Computed values

zinc telluride (ZnTe), point defect Re_Zn by DD-RSH-CAM → distance from the Re atom to its nearest neighbour, Te (charge +2) 2.60 Å, displacement of the Re atom from the lattice site (charge +2) 0.07 Å, distance from the Re atom to its nearest neighbour, Te (charge +1) 2.57 Å, displacement of the Re atom from the lattice site (charge +1) 0.06 Å, distance from the Re atom to its nearest neighbour, Te (charge 0) 2.70 Å, displacement of the Re atom from the lattice site (charge 0) 0.04 Å